Simulation summary

formula, case, functional, shortest nonbonded H···Zn distance between adsorbate H and surface Zn [Å]
"SiHMe3 adsorbed on hydroxylated wurtzite ZnO(10-10), with 3.0 terminal OH, 3.0 bridging OH and 3.0 H2O per nm²", "coverage 0.75 per nm², intact", r²SCAN+rVV10, 2.82